Calculations on amorphous Y₂O₃ with one added Ru atom (charge state q = 0, arithmetic mean over cells) with r2SCAN+rVV10 on r2SCAN geometries (remark: not checked against measurements; a learned potential made the glass; an electronic state is unsure; a lower path may be missing) yield a barrier to migrate 10 Å from its lowest site of 2.97 eV.
With PBEsol on r2SCAN geometries, we obtain for amorphous Zr₂Al₂O₇ with one added Co atom (charge state q = 0, arithmetic mean over cells) (remark: not checked against measurements; a learned potential made the glass; charge or spin leaves the guest in some cells; a lower path may be missing) a barrier to migrate 10 Å from its lowest site of 1.79 eV.
With DFT-r2SCAN, we obtain for an extra silver atom in amorphous hydrogenated silicon carbide (a-SiC:H) with H content of 42% (charge state q = +1, arithmetic mean over cells) (remark: not checked against measurements; the glass is a bond-switching model) a barrier to migrate 10 Å from its lowest site of 0.80 eV.
With PBEsol on r2SCAN geometries, we obtain for an extra La atom in amorphous Si4O5N2 (charge +1, mean over cells) (remark: not checked against measurements; a learned potential made the glass; a lower path may be missing) a barrier to migrate 10 Å from its lowest site of 3.86 eV.
With DFT-r2SCAN, we obtain for amorphous ZrSiO₄ with one added Mg atom (charge state q = +2, arithmetic mean over cells) (remark: not checked against measurements; a learned potential made the glass) a barrier to migrate 10 Å from its lowest site of 1.92 eV.
Calculations on an extra Ge atom in silicon-rich hydrogenated amorphous silicon nitride (SiN:H) with 13% H (charge 0, mean over cells) with DD-PBE0 on r2SCAN geometries (remark: not checked against measurements; the glass is a bond-switching model) yield a barrier to migrate 10 Å from its lowest site of 3.44 eV.
With DD-PBE0 on r2SCAN geometries, we obtain for Co_i in Si-rich a-SiN:H with 13 at.% H (charge state q = +1, arithmetic mean over cells) (remark: not checked against measurements; the glass is a bond-switching model; an electronic state is unsure) a barrier to migrate 10 Å from its lowest site of 2.12 eV.
Calculations on amorphous Nb₂O₅ with one added Rh atom (charge state q = 0, arithmetic mean over cells) with HSE06 on r2SCAN geometries (remark: not checked against measurements; a learned potential made the glass) yield a barrier to migrate 10 Å from its lowest site of 1.28 eV.
With DD-PBE0 on r2SCAN geometries, we obtain for amorphous SrTiO₃ with one added Rh atom (charge state q = 0, arithmetic mean over cells) (remark: not checked against measurements; a learned potential made the glass) a barrier to migrate 10 Å from its lowest site of 1.44 eV.
With DFT-r2SCAN, we obtain for amorphous HfO₂ with one added Ga atom (charge state q = +3, arithmetic mean over cells) (remark: not checked against measurements; a learned potential made the glass; may be too low, as a lower state was found; a lower path may be missing; a saddle is unconfirmed) a barrier to migrate 10 Å from its lowest site of 3.72 eV.
Calculations on an extra Rh atom in amorphous Ta2O5 (charge 0, mean over cells) with DD-PBE0 on r2SCAN geometries (remark: not checked against measurements; a learned potential made the glass) yield a barrier to migrate 10 Å from its lowest site of 1.18 eV.
Calculations on amorphous ZrSiO₄ with one added Ni atom (charge state q = 0, arithmetic mean over cells) with PBEsol on r2SCAN geometries (remark: not checked against measurements; a learned potential made the glass) yield a barrier to migrate 10 Å from its lowest site of 1.79 eV.
With PBEsol on r2SCAN geometries, we obtain for an interstitial Co atom in low-density a-SiO₂ (charge state q = +1, arithmetic mean over cells) (remark: not checked against measurements; the glass is a bond-switching model) a barrier to migrate 10 Å from its lowest site of 0.67 eV.
Calculations on an interstitial Zr impurity in hydrogenated silicon nitride dielectric (amorphous SiN:H, [H] = 20 at.%) (charge state q = 0, arithmetic mean over cells) with PBEsol on r2SCAN geometries (remark: not checked against measurements; the glass is a bond-switching model; a lower path may be missing; a saddle is unconfirmed; the guest binds to a flaw of the glass in some cells) yield a barrier to migrate 10 Å from its lowest site of 4.75 eV.
Calculations on an extra Li atom in amorphous HfAl2O5 (charge +1, mean over cells) with HSE06 on r2SCAN geometries (remark: not checked against measurements; a learned potential made the glass) yield a barrier to migrate 10 Å from its lowest site of 1.87 eV.
With DD-PBE0 on r2SCAN geometries, we obtain for amorphous AlN with one added Rh atom (charge state q = 0, arithmetic mean over cells) (remark: not checked against measurements; a learned potential made the glass) a barrier to migrate 10 Å from its lowest site of 3.23 eV.
Calculations on amorphous TiO₂ with one added Sn atom (charge state q = +4, arithmetic mean over cells) with DFT-r2SCAN (remark: not checked against measurements; a learned potential made the glass; a lower path may be missing) yield a barrier to migrate 10 Å from its lowest site of 3.03 eV.
With PBEsol on r2SCAN geometries, we obtain for amorphous ZrO₂ with one added Ca atom (charge state q = +2, arithmetic mean over cells) (remark: not checked against measurements; a learned potential made the glass; a lower path may be missing) a barrier to migrate 10 Å from its lowest site of 3.71 eV.